| Crystal | Symmetry | Case | Method | Remark | Result |
|---|---|---|---|---|---|
| Na$_{2}$LiRhH$_{6}$ | No. 164 | biaxial ε$_{∥}$ = +1.6%, (0001) plane | DFT-HSE06 | doubtful | lowest optical phonon at the zone centre (negative if imaginary) -58.95 cm⁻¹ |
| V$_{3}$GaO$_{8}$ | No. 8 | - | DFT-r2SCAN | - | shortest distance from O to its first shell of neighbours 1.648 Å; longest distance from O to its first shell of neighbours 2.217 Å |
| In5Ga2N3As4 | R3m | - | DFT-HSE06 | - | theoretical band gap 0.00 eV |
| gamma-TiAl | No. 123 | under +3.6% shear between [001] and [110] | PET-OMAD-S (machine-learned potential) | without LO-TO splitting | highest zone-center phonon frequency 318 cm⁻¹ |